| crystal | functional | remark | segregation energy from its most stable site in bulk Al (negative if bound) [eV] |
|---|---|---|---|
| Si diffusion along the Σ3 (111)[1-10] symmetric tilt grain boundary in fcc Al | RPBE | the same calculation in r2SCAN missed its lab check | -0.02 |